Al5Bi4InP2 [No. 8] / mBJ / calculated bandgap energy: 0.00 eV
AlCu2Ti [No. 123] / LAK (remark: doubtful: it includes the strain energy of another functional's geometry) / formation enthalpy: -0.19 eV/atom
Al6CrTa [No. 123] / r2SCAN meta-GGA / electronic density of states near the Fermi level (within about 0.2 eV): 0.230 states/eV per atom / spin polarisation near the Fermi level: -13.96 % / maximum local spin moment: 2.542 Bohr magnetons
AuLaPb2Pt [No. 129] / DFT-LDA (remark: doubtful: it includes the strain energy of another functional's geometry) / formation enthalpy: -0.50 eV/atom
InNiPdSn [No. 99] / rMS-RPBEl / electronic density of states near the Fermi level (within about 0.2 eV): 0.380 states/eV per atom / Fermi-surface average of vF: 6.569 10⁵ m/s
CrNiSi [Pnma], spins up-up-down-down / r2SCAN meta-GGA (remark: doubtful) / energy relative to the ferromagnetically initialized state: 57.66 meV per Cr atom
Al4CoCu2Ta [No. 123] / DFT (PBEsol) (remark: doubtful) / maximum local spin moment: 0.294 Bohr magnetons
CuF2O2PbSr [No. 63] / DFT (PBEsol) / calculated bandgap energy: 0.00 eV
BaBiMgO6Ta [No. 216] / BEEF-vdW (remark: without LO-TO splitting) / maximum zone-center phonon frequency (no LO-TO splitting): 785 1/cm
FeMgSc2 [No. 123], (001) plane strained biaxially by -1% / HSE06 hybrid DFT / cell volume per atom: 19.0 Å³ per atom
Hg2PbSe6Zn3 [No. 25] / r2SCAN meta-GGA / calculated lowest direct bandgap: 0.987 eV
NbPd3Zn2 [No. 123] / DFT-LDA / cell volume per atom: 13.9 Å³ per atom
AsAuO6Sr2 [No. 12], +1.5% equibiaxial strain in (010), other strain components zero / DFT (PBEsol) (remark: doubtful: two programs disagree under PBEsol) / ΔE vs. the undeformed cell: 4.625 meV per atom
FePt5 [No. 123] / DFT (PBEsol) / electronic density of states near the Fermi level (within about 0.2 eV): 1.289 states/eV per atom / spin polarisation near the Fermi level: 5.76 % / Hill shear modulus: 81.76 GPa / isotropic Young's modulus in the Voigt–Reuss–Hill (VRH) scheme: 222.5 GPa / C11: 449.8 GPa / C12: 153.5 GPa
SSr [No. 221] / r2SCAN meta-GGA / electron effective mass: 0.38 m_e
F6InV [No. 225], with the lattice vectors of LuVF6 / TPSS (remark: doubtful: the average over energy may be far from the value at the Fermi level itself, and can even change the other way) / electronic density of states near the Fermi level (within about 0.2 eV): 1.017 states/eV per atom
Fe3NiO6 [No. 65], uniaxial strain ε = -3% along [001] / DFT (PBEsol) / electronic density of states near the Fermi level (within about 0.2 eV): 0.721 states/eV per atom / spin polarisation near the Fermi level: -8.70 % / maximum local spin moment: 2.081 Bohr magnetons
Pt5Zn3 [No. 65] / DFT (PBEsol) / min. optical phonon freq. at Γ (imag. as negative): 51.69 1/cm
BePbSSe [No. 8] / r2SCAN meta-GGA / electron effective mass: 0.64 m_e
Hf2Nb3Te4 [No. 8], applied [001]–[010] shear of +1.2% / HSE06 hybrid DFT / electronic density of states near the Fermi level (within about 0.2 eV): 0.315 states/eV per atom
SSe2TeW2 [No. 156] / evGW0@r²SCAN / calculated lowest direct bandgap: 1.435 eV
double perovskite Ba2O6WZn / DFT (PBEsol) / min. optical phonon freq. at Γ (imag. as negative): 102.0 1/cm
CoHf5Os4 [No. 123] / BLYP (remark: doubtful: it includes the strain energy of another functional's geometry) / formation enthalpy: -0.64 eV/atom
HSeY [No. 187] / MACE-MPA-0+D3(BJ) (machine-learned potential) / formation enthalpy: -1.59 eV/atom